Computed values

r2SCAN+rVV10 run on Cs2CaSnBr6 [P21/c], (001) surface finished: surface energy γ = 0.2 J/m²
r²SCAN run on hexagonal MoTiC2 [P63/mmc], (10-11)-oriented surface finished: surface energy γ = 3.0 J/m²
r2SCAN+rVV10 run on tetragonal GaNdCl4 [I41/amd], (111)-oriented surface finished: surface energy γ = 0.2 J/m²
r²SCAN run on NaPaO3 [Pnma], (100) surface finished: surface energy γ = 1.1 J/m²
r²SCAN run on orthorhombic In5Au2K3 [Ibam], (011)-oriented surface finished: surface energy γ = 0.4 J/m²
r²SCAN run on PtCuBe4 [F-43m], (111) surface finished: surface energy γ = 2.2 J/m²
r2SCAN+rVV10 run on cubic RuSbI [P213], (111)-oriented surface (remark: may be polar) finished: surface energy γ = 1.1 J/m²
r2SCAN+rVV10 run on BiIn2O3ClF2 [Pbcm], (100) surface finished: surface energy γ = 0.2 J/m²